{"compound": "Zn₂Ni₃Ti", "space_group": "P4/mmm", "method": "MACE-MPA-0 (machine-learned potential)", "volume [Å³/atom]": 13}
{"compound": "PdCo₃Fe₄", "space_group": "I4₁/amd", "method": "PET-OMat-S (machine-learned potential)", "volume [Å³/atom]": 12}
{"compound": "SnTmMg", "space_group": "I4/mmm", "method": "GGA-PBEsol", "volume [Å³/atom]": 25}
{"compound": "Ba2Au3", "space_group": "Cmcm", "method": "PET-OMAD-S (machine-learned potential)", "volume [Å³/atom]": 29}
{"compound": "Ni₂Pd₂CaSr₃As₈", "space_group": "Cm", "method": "GGA-PBEsol", "volume [Å³/atom]": 20}
{"compound": "CrMo₂NbN₂", "space_group": "P4mm", "method": "GGA-PBEsol", "volume [Å³/atom]": 12}
{"compound": "Ag₂Au₃", "space_group": "I4/mmm", "method": "GGA-PBEsol", "volume [Å³/atom]": 17}
{"compound": "Hf₃O", "space_group": "P6₃22", "method": "SG4", "volume [Å³/atom]": 17}